At the r2SCAN+rVV10 with HSE06 band edges level, Sn on In's site in CdIn4As4S in R3m (site 3a at 0 0 0.6) (remark: Its formation energy is below zero at every Fermi level, so either the crystal takes up this defect in bulk, or a competing phase that would limit it isn't listed) shows a charge-state transition level (0/+1) referenced to the VBM of 0.47 eV and a donor ionization energy (0/+1) of 0.00 eV.
At the r²SCAN level, a vacancy of Si next to interstitial H in Si2N2O in Cmc21 (remark: the host may rearrange around v_Si–H_i(-1)) shows a charge-state transition level (−2/−1) referenced to the VBM of 2.09 eV.
At the DD-RSH-CAM level, the Oᵢ defect in alpha-V₂O₅ in Pmmn (remark: further charges may be stable) shows a charge-state transition level (−2/0) referenced to the VBM of 3.68 eV and a charge-state transition level (−2/0) under the CBM of 1.03 eV.
At the HSE06 level, the Te_Al defect in CuAlTe₂ in I4̄2d shows a charge-state transition level (−3/−2) referenced to the VBM of 1.66 eV and a charge-state transition level (−3/−2) under the CBM of 0.60 eV.
According to r2SCAN with HSE06 band edges, the Vac_S defect in Ag₂InBS₄ in I4̄ has a charge-state transition level (0/+2) referenced to the VBM of 0.44 eV and a charge-state transition level (0/+2) under the CBM of 1.71 eV.
At the HSE06 level, Cl on O's site in PdSeO4 in C2/c (site 8f at 0.02 0.23 0.08) shows a charge-state transition level (0/+1) referenced to the VBM of 0.26 eV, a donor ionization energy (0/+1) of 3.04 eV, an acceptor ionization energy (−1/0) of 1.51 eV and a charge-state transition level (−1/0) under the CBM of 1.79 eV.
At the HSE06 level, the Al_Ti defect in Hf₂TiS₆ in C2/m (remark: further charges may be stable) shows a charge-state transition level (−1/+1) referenced to the VBM of 0.02 eV and a charge-state transition level (−1/+1) under the CBM of 1.29 eV.
At the HSE06 level, the Se_B defect in YBO₂Se in Cmc2₁ shows a charge-state transition level (−3/−1) referenced to the VBM of 2.41 eV and a charge-state transition level (−3/−1) under the CBM of 0.87 eV.
At the r2SCAN with HSE06 band edges level, O vacancy in Ba2BiSbO6 in C2/m (site 4i at 0.27 0 0.21) shows a charge-state transition level (0/+2) referenced to the VBM of 1.46 eV, a charge-state transition level (0/+2) under the CBM of 1.35 eV, an acceptor ionization energy (−1/0) of 2.68 eV, a charge-state transition level (−1/0) under the CBM of 0.13 eV, a charge-state transition level (−2/−1) referenced to the VBM of 2.75 eV and a charge-state transition level (−2/−1) under the CBM of 0.06 eV.
According to r2SCAN with HSE06 band edges, the Oᵢ defect in MgZnO₂ in P3m1 (remark: further charges may be stable) has a charge-state transition level (0/+1) referenced to the VBM of 0.79 eV, a donor ionization energy (0/+1) of 2.75 eV, a charge-state transition level (−2/0) referenced to the VBM of 2.87 eV and a charge-state transition level (−2/0) under the CBM of 0.67 eV.
According to HSE06, the Vac_Sr defect in Sr₂Sn in Pnma (4c position, (x, y, z) = (0.02, 0.25, 0.18)) has an acceptor ionization energy (−1/0) of 0.01 eV, a charge-state transition level (−1/0) under the CBM of 0.58 eV, a charge-state transition level (−2/−1) referenced to the VBM of 0.04 eV and a charge-state transition level (−2/−1) under the CBM of 0.55 eV.
At the HSE06 level, the Wᵢ defect in B-Ta₂O₅ (remark: further charges may be stable) shows a charge-state transition level (+1/+2) referenced to the VBM of 3.51 eV, a charge-state transition level (+1/+2) under the CBM of 1.19 eV, a charge-state transition level (0/+1) referenced to the VBM of 3.70 eV and a donor ionization energy (0/+1) of 1.00 eV.
According to r2SCAN with HSE06 band edges, Se on Cd's site in CdZn4Se5 in I-4m2 has a charge-state transition level (+1/+2) referenced to the VBM of 0.07 eV, a charge-state transition level (+1/+2) under the CBM of 2.04 eV, a charge-state transition level (0/+1) referenced to the VBM of 0.49 eV, a donor ionization energy (0/+1) of 1.62 eV, an acceptor ionization energy (−1/0) of 1.70 eV and a charge-state transition level (−1/0) under the CBM of 0.41 eV.
According to r²SCAN, Ca_Ga–Vac_Ga in beta-Ga₂O₃ (remark: Ca_Ga–v_Ga(+3) can rearrange into a lower defect; the host may rearrange around Ca_Ga–v_Ga(+3); Ca_Ga–v_Ga(0) can rearrange into a lower defect; Ca_Ga–v_Ga can rearrange into a lower defect) has a charge-state transition level (0/+3) referenced to the VBM of -0.57 eV.
At the DD-RSH-CAM level, the Zr_Sm defect in Pb₂SmAl₃O₈ in Pn3̄m (remark: further charges may be stable; The perfect crystal gains by a distortion that a defect or a carrier set off in another calculation, so it is probably unstable at 0 K, and these numbers are for the undistorted form; 4f levels left out) shows a charge-state transition level (0/+1) referenced to the VBM of 4.70 eV, a donor ionization energy (0/+1) of 0.55 eV, an acceptor ionization energy (−1/0) of 4.80 eV and a charge-state transition level (−1/0) under the CBM of 0.46 eV.
At the r2SCAN with HSE06 band edges level, the Al_Zn defect in Ba₂ZnSi₂O₇ in C2/c (remark: further charges may be stable) shows a charge-state transition level (−1/+1) referenced to the VBM of 5.64 eV and a charge-state transition level (−1/+1) under the CBM of 0.27 eV.
At the r2SCAN with HSE06 band edges level, the Vac_Ga defect in GaAlO₃ in Pna2₁ (position 4a, x/a = 0.18, y/b = 0.84, z/c = 0.19) shows a charge-state transition level (−3/−2) referenced to the VBM of 3.13 eV and a charge-state transition level (−3/−2) under the CBM of 2.15 eV.
At the HSE06 level, the Nᵢ defect in monoclinic HfO₂ (remark: N_i can rearrange into a lower defect) shows an acceptor ionization energy (−1/0) of 2.57 eV and a charge-state transition level (−1/0) under the CBM of 3.12 eV.
At the DD-RSH-CAM level, the Ti_Al defect in pyrope (Mg₃Al₂Si₃O₁₂) shows a charge-state transition level (0/+1) referenced to the VBM of 4.94 eV, a donor ionization energy (0/+1) of 4.30 eV, an acceptor ionization energy (−1/0) of 7.64 eV and a charge-state transition level (−1/0) under the CBM of 1.60 eV.
According to r²SCAN, Ge_La–Ge_La in hexagonal La₂O₃ has a charge-state transition level (0/+2) referenced to the VBM of 2.20 eV and a charge-state transition level (−2/0) referenced to the VBM of 2.89 eV.
According to HSE06, Sr on Ag's site in AgInGeTe4 in I-4 (remark: further charges may be stable) has a charge-state transition level (0/+1) referenced to the VBM of 1.31 eV and a donor ionization energy (0/+1) of 0.04 eV.
At the HSE06 level, the Hᵢ defect in RbGaCr₂O₈ in C2/m shows a charge-state transition level (0/+1) referenced to the VBM of 1.86 eV, a donor ionization energy (0/+1) of 1.91 eV, an acceptor ionization energy (−1/0) of 3.11 eV and a charge-state transition level (−1/0) under the CBM of 0.65 eV.
According to HSE06, Sr vacancy in Sr2AlGeP in P21/m (site 2e at 0.18 0.25 0.4) has a charge-state transition level (−2/0) referenced to the VBM of 0.28 eV and a charge-state transition level (−2/0) under the CBM of 0.41 eV.
At the HSE06 level, the N_O defect in KTlO₂ in R3̄m shows a charge-state transition level (+2/+3) referenced to the VBM of 1.20 eV, a charge-state transition level (+2/+3) under the CBM of 0.88 eV, an acceptor ionization energy (−1/0) of 1.49 eV and a charge-state transition level (−1/0) under the CBM of 0.59 eV.